DFT results

DFT (r2SCAN) gives orthorhombic N$_{4}$NbSc$_{3}$ (Cmmm) a volume-specific absorption cross-section σ$_{abs}$/V of a small sphere in H₂O (400–700 nm) of 27 μm²/μm³ and a volume-specific absorption cross-section σ$_{abs}$/V of a small sphere in H₂O (700–1350 nm) of 11 μm²/μm³. DFT (r2SCAN) predicts that tetragonal Au$_{4}$Ba$_{2}$MgSn$_{3}$ (P-4m2) has a volume-specific absorption cross-section σ$_{abs}$/V of a small sphere in H₂O (400–700 nm) of 20 μm²/μm³ and a volume-specific absorption cross-section σ$_{abs}$/V of a small sphere in H₂O (700–1350 nm) of 7.0 μm²/μm³. DFT (r2SCAN) predicts that tetragonal EuRu$_{2}$Si$_{2}$ (I4/mmm) has a volume-specific absorption cross-section σ$_{abs}$/V of a small sphere in H₂O (400–700 nm) of 18 μm²/μm³ and a volume-specific absorption cross-section σ$_{abs}$/V of a small sphere in H₂O (700–1350 nm) of 7.6 μm²/μm³. DFT (r2SCAN) predicts that HfNb8B12 (Immm) has a volume-specific absorption cross-section σ$_{abs}$/V of a small sphere in H₂O (400–700 nm) of 13 μm²/μm³ and a volume-specific absorption cross-section σ$_{abs}$/V of a small sphere in H₂O (700–1350 nm) of 5.5 μm²/μm³. DFT (r2SCAN) predicts that orthorhombic In$_{3}$Ti$_{2}$Zn$_{3}$ (Pmmm) has a volume-specific absorption cross-section σ$_{abs}$/V of a small sphere in H₂O (400–700 nm) of 11 μm²/μm³ and a volume-specific absorption cross-section σ$_{abs}$/V of a small sphere in H₂O (700–1350 nm) of 4.8 μm²/μm³. DFT (r2SCAN) gives tetragonal As$_{4}$Cu$_{3}$La$_{2}$Pd (P-4m2) a volume-specific absorption cross-section σ$_{abs}$/V of a small sphere in H₂O (400–700 nm) of 15 μm²/μm³ and a volume-specific absorption cross-section σ$_{abs}$/V of a small sphere in H₂O (700–1350 nm) of 5.9 μm²/μm³. DFT (r2SCAN) predicts that Nb5Ru6Pd (Immm) has a volume-specific absorption cross-section σ$_{abs}$/V of a small sphere in H₂O (400–700 nm) of 6.5 μm²/μm³ and a volume-specific absorption cross-section σ$_{abs}$/V of a small sphere in H₂O (700–1350 nm) of 2.7 μm²/μm³. DFT (r2SCAN) predicts that CoNi7 (P-6m2) has a volume-specific absorption cross-section σ$_{abs}$/V of a small sphere in H₂O (400–700 nm) of 13 μm²/μm³ and a volume-specific absorption cross-section σ$_{abs}$/V of a small sphere in H₂O (700–1350 nm) of 3.4 μm²/μm³. DFT (r2SCAN) gives cubic As$_{3}$Mg$_{4}$ (I-43d) a volume-specific absorption cross-section σ$_{abs}$/V of a small sphere in H₂O (400–700 nm) of 5.6 μm²/μm³ and a volume-specific absorption cross-section σ$_{abs}$/V of a small sphere in H₂O (700–1350 nm) of 14 μm²/μm³. DFT (r2SCAN) predicts that orthorhombic AlAs$_{3}$V$_{12}$ (Pmmm) has a volume-specific absorption cross-section σ$_{abs}$/V of a small sphere in H₂O (400–700 nm) of 9.7 μm²/μm³ and a volume-specific absorption cross-section σ$_{abs}$/V of a small sphere in H₂O (700–1350 nm) of 3.3 μm²/μm³. DFT (r2SCAN) gives monoclinic Rh$_{3}$Sb$_{2}$Sr$_{2}$ (C2/m) a volume-specific absorption cross-section σ$_{abs}$/V of a small sphere in H₂O (400–700 nm) of 21 μm²/μm³ and a volume-specific absorption cross-section σ$_{abs}$/V of a small sphere in H₂O (700–1350 nm) of 6.6 μm²/μm³. r2SCAN+rVV10 predicts that orthorhombic Ga$_{5}$P$_{3}$Te$_{3}$ (Pmm2) has a volume-specific absorption cross-section σ$_{abs}$/V of a small sphere in H₂O (400–700 nm) of 4.1 μm²/μm³ and a volume-specific absorption cross-section σ$_{abs}$/V of a small sphere in H₂O (700–1350 nm) of 0.43 μm²/μm³. DFT (r2SCAN) predicts that orthorhombic SiTa$_{2}$Zr (Cmcm) has a volume-specific absorption cross-section σ$_{abs}$/V of a small sphere in H₂O (400–700 nm) of 14 μm²/μm³ and a volume-specific absorption cross-section σ$_{abs}$/V of a small sphere in H₂O (700–1350 nm) of 4.6 μm²/μm³. r2SCAN+rVV10 predicts that orthorhombic zinc telluride (ZnTe) (Cmcm) has a volume-specific absorption cross-section σ$_{abs}$/V of a small sphere in H₂O (400–700 nm) of 5.4 μm²/μm³ and a volume-specific absorption cross-section σ$_{abs}$/V of a small sphere in H₂O (700–1350 nm) of 7.4 μm²/μm³. DFT (r2SCAN) gives tetragonal GeIr$_{2}$SiSr (P4/nmm) a volume-specific absorption cross-section σ$_{abs}$/V of a small sphere in H₂O (400–700 nm) of 21 μm²/μm³ and a volume-specific absorption cross-section σ$_{abs}$/V of a small sphere in H₂O (700–1350 nm) of 5.4 μm²/μm³. r2SCAN+rVV10 gives rhombohedral O$_{6}$SbSe$_{2}$ (R3) a volume-specific absorption cross-section σ$_{abs}$/V of a small sphere in H₂O (400–700 nm) of 3.9 μm²/μm³ and a volume-specific absorption cross-section σ$_{abs}$/V of a small sphere in H₂O (700–1350 nm) of 1.1 μm²/μm³. DFT (r2SCAN) predicts that trigonal BaLiPt$_{2}$Sn$_{2}$ (P-3m1) has a volume-specific absorption cross-section σ$_{abs}$/V of a small sphere in H₂O (400–700 nm) of 27 μm²/μm³ and a volume-specific absorption cross-section σ$_{abs}$/V of a small sphere in H₂O (700–1350 nm) of 5.1 μm²/μm³. r2SCAN+rVV10 gives CdI2-type hafnium(IV) telluride a volume-specific absorption cross-section σ$_{abs}$/V of a small sphere in H₂O (400–700 nm) of 19 μm²/μm³ and a volume-specific absorption cross-section σ$_{abs}$/V of a small sphere in H₂O (700–1350 nm) of 3.0 μm²/μm³. DFT (r2SCAN) predicts that monoclinic Mg$_{2}$Pd$_{8}$Sn (C2/m) has a volume-specific absorption cross-section σ$_{abs}$/V of a small sphere in H₂O (400–700 nm) of 20 μm²/μm³ and a volume-specific absorption cross-section σ$_{abs}$/V of a small sphere in H₂O (700–1350 nm) of 5.1 μm²/μm³. DFT (r2SCAN) predicts that Zr3Ga (Pm-3n) has a volume-specific absorption cross-section σ$_{abs}$/V of a small sphere in H₂O (400–700 nm) of 15 μm²/μm³ and a volume-specific absorption cross-section σ$_{abs}$/V of a small sphere in H₂O (700–1350 nm) of 4.0 μm²/μm³. DFT (r2SCAN) predicts that Ca2LaCu4Si4 (Immm) has a volume-specific absorption cross-section σ$_{abs}$/V of a small sphere in H₂O (400–700 nm) of 21 μm²/μm³ and a volume-specific absorption cross-section σ$_{abs}$/V of a small sphere in H₂O (700–1350 nm) of 7.8 μm²/μm³. DFT (r2SCAN) gives orthorhombic CoCuRhTa (Pmmm) a volume-specific absorption cross-section σ$_{abs}$/V of a small sphere in H₂O (400–700 nm) of 7.3 μm²/μm³ and a volume-specific absorption cross-section σ$_{abs}$/V of a small sphere in H₂O (700–1350 nm) of 2.2 μm²/μm³. DFT (r2SCAN) gives tetragonal CuPd$_{4}$Zn$_{3}$ (I4/mmm) a volume-specific absorption cross-section σ$_{abs}$/V of a small sphere in H₂O (400–700 nm) of 23 μm²/μm³ and a volume-specific absorption cross-section σ$_{abs}$/V of a small sphere in H₂O (700–1350 nm) of 5.5 μm²/μm³. DFT (r2SCAN) gives monoclinic AgGa$_{2}$Mg$_{2}$ (C2/m) a volume-specific absorption cross-section σ$_{abs}$/V of a small sphere in H₂O (400–700 nm) of 9.0 μm²/μm³ and a volume-specific absorption cross-section σ$_{abs}$/V of a small sphere in H₂O (700–1350 nm) of 4.5 μm²/μm³.